crystal, case, method, remark, E_mix (reference: GaS and InS sheets of the same type) [meV atom⁻¹]
ordered In0.5Ga0.5S, freestanding sheet, optB86b-vdW, doubtful: it includes the strain energy of another functional's geometry, 12.46